Computed values

BaBiO3 [Pm-3m], at 4 GPa; OFR2; electronic density of states near the Fermi level (within about 0.2 eV): 0.154 states/eV per atom